BaCoTeO6 [P312], bands: r2scan, kelvin: 600 by r2SCAN+DMFT on the frontier bands at 600 K → instantaneous m_loc along one axis (DMFT, frontier bands) 1 μ_B
pyrochlore Ru2Lu2O7, bands: r2scan, kelvin: 600 by r2SCAN+DMFT on the frontier bands at 600 K → instantaneous m_loc along one axis (DMFT, frontier bands) 1.97 μ_B
calcite-type VBO3 [R-3c], bands: r2scan, kelvin: 600 by r2SCAN+DMFT on the frontier bands at 600 K → instantaneous m_loc along one axis (DMFT, frontier bands) 2 μ_B
spinel Ti2LiO4, bands: r2scan, kelvin: 600 by r2SCAN+DMFT on the frontier bands at 600 K → instantaneous m_loc along one axis (DMFT, frontier bands) 0.70 μ_B